crystal	symmetry	system	functional	remark	result	experimental value
CuZnGa	P-62m, #189	-	PBEsol	-	density of states within about 0.2 eV of the Fermi energy 0.228 states/eV per atom; Hill shear modulus 25.06 GPa; VRH Young's modulus 69.65 GPa; elastic constant C11 191.7 GPa; elastic constant C12 76.72 GPa; elastic constant C13 75.17 GPa	-
Mg2Sr	I41/amd	-	WC	-	density of states within about 0.4 eV of the Fermi energy 0.756 states/eV per atom	-
ordered SnS1.5Te0.5	Pm, #6	-	rVV10	-	formation enthalpy -0.3 eV/atom	-
Cu2CdSnSSe3	Cm, #8	uniaxial [010] strain of +2%	PBEsol	without LO-TO splitting	top zone-centre optical mode 305 cm-1	-
Nb2Ni	Fmmm, #69	-	AM05	-	volume 15 Å^3/atom	-
Ga2Se2S	Cm	-	r2SCAN+D3(BJ)	-	formation enthalpy -0.7 eV/atom	-
CaY2GeO6	R-3, #148	-	PET-OMat-S (machine-learned potential)	-	volume 13 Å^3/atom	-
Al3GaGeSb2Te	Cm, #8	-	HSE06	-	calculated band gap 1.3 eV	-
indium phosphate (InPO4)	Cmmm, #65	+3.6% shear deformation between [010] and [100]	TASK	-	calculated E_g^dir 2.953 eV	-
chalcopyrite cadmium germanium arsenide	I-42d, #122	uniaxial [110] strain of +1.5%	MACE-MPA-0+D3(BJ) (machine-learned potential)	-	min. optical phonon freq. at Γ (imag. as negative) 32.09 cm-1	-
Ti6CoCuRh4	I4/mmm, #139	-	r2SCAN	doubtful	net magnetic moment μ 0.1 Bohr magnetons per atom	-
LaCeTiAlO6	R3, #146	-	PBEsol	-	volume 11 Å^3/atom	-
ordered ZnSe0.4Te0.6	I-4m2, #119	-	PBEsol	doubtful	relative permittivity ε_r (electronic contribution, averaged over directions) 8.585; directionally averaged lattice thermal conductivity κ_L at 300 K 10.79 W/(m·K); basal-plane (⊥ c) lattice thermal conductivity at T = 300 K 11.93 W/(m·K); average κ_L at 300 K (isotopically pure) 11.15 W/(m·K); directionally averaged long-wavelength refractive index 2.930	-
PdCd	Pm-3m, #221	at the lattice parameters of PdIn	r2SCAN	-	density of states within about 0.2 eV of the Fermi energy 0.390 states/eV per atom	-
ordered PbSe0.8Te0.2	C2/m, #12	uniaxial [001] strain of +0.75%	LDA	doubtful: the gap is so narrow that the bands may be crossed or inverted	calculated E_g^dir 0.149 eV	-
W2GeC	P63/mmc	-	r2SCAN	-	formation enthalpy 0.2 eV/atom	-
ZnCdSn3O8	Cm	+1.5% uniaxial strain along [010], other dimensions held	PET-MAD-S 1.6 (machine-learned potential)	-	strain energy per atom 2.461 meV/atom; longitudinal stress in uniaxial tension (+) or compression (−) 4.056 GPa	-
ordered Lu2S2Te0.5Se0.5	C2/m, #12	-	r2SCAN+SOC	-	Lu2S2Se–Lu2S2Te mixing energy (Immm endmembers as reference) 13.10 meV/atom	-
ordered NaLiZnSe0.5S1.5	Cm, #8	-	PBEsol	-	electron effective mass 0.19 mₑ	-
NbV2	Fd-3m	-	PBEsol	-	bulk elastic modulus 200 GPa	-
tin dioxide (SnO2)	Ima2, #46	-	HSE06	-	density ρ 3.016 g/cc; average nearest-neighbour interatomic distance 1.925 Å; lattice parameter a 12.09 Å; b-axis length 9.538 Å; unit cell dimension c 5.756 Å; avg. NN distance at the Sn site (4 neighbors) 1.931 Å	SnO2 (cassiterite, P42/mnm): density = 7 g/cm³ (synthetic)
YScAu2Ge2	P3m1	-0.8% biaxial strain in the (0001) plane	PET-OMat-S (machine-learned potential)	-	min. optical phonon freq. at Γ (imag. as negative) 64.78 cm-1	-
ordered Mg0.4Zn0.6O	I4/mmm, #139	+3% biaxial strain parallel to (001)	rigid-ion Morse (force field)	-	strain energy per atom 15.06 meV/atom; mean in-plane stress σ_∥ (positive = tensile) 8.030 GPa	-
HfTiCSb	P63mc, #186	-	PET-OMat-S (machine-learned potential)	-	elastic constant C44 101.1 GPa; polycrystalline Poisson's ratio ν (Hill average) 0.265; longitudinal sound speed in the polycrystalline material 5.100 km s⁻¹; polycrystalline shear wave velocity 2.882 km s⁻¹; Debye temperature (elastic) 376.2 K	-
cubic Cs2NaAlF6	Fm-3m, #225	-1% biaxial strain parallel to (001)	HSE06+BSE	-	electron–hole binding energy of the lowest direct excitonic state 1.346 eV; refractive index at λ = 589 nm from the Bethe–Salpeter equation 1.556	-
PdAl2	Fm-3m, #225	-	LDA	-	density of states within about 0.2 eV of the Fermi energy 0.380 states/eV per atom; mean carrier speed at the Fermi energy 10.61 10⁵ m/s	-
zinc-blende beryllium sulfide	F-43m, #216	uniaxial [110] strain of -2%	HSE06	-	calculated band gap 4.0 eV	unstrained BeS (F-43m): band gap = 5.5 eV
ScRhCu2	P4/mmm, #123	-	PBEsol	-	density of states within about 0.2 eV of the Fermi energy 0.184 states/eV per atom; mean carrier speed at the Fermi energy 5.060 10⁵ m/s; Hill shear modulus 66.24 GPa; VRH Young's modulus 174.0 GPa; elastic constant C11 220.4 GPa; elastic constant C12 136.4 GPa	-
Sr2IrPtCN	F222	-	r2SCAN+SOC	-	formation enthalpy -0.6 eV/atom	-
Li2GeSSe2	Cmc21, #36	-	r2SCAN	-	min. optical phonon freq. at Γ (imag. as negative) 55.65 cm-1	-
WNb2AlC2	P3m1	-	PBEsol	without LO-TO splitting	top zone-centre optical mode 692 cm-1	-
cadmium nitride (Cd3N2)	P-3m1, #164	at the lattice parameters of Ca3N2	r2SCAN	without LO-TO splitting	top zone-centre optical mode 257 cm-1	-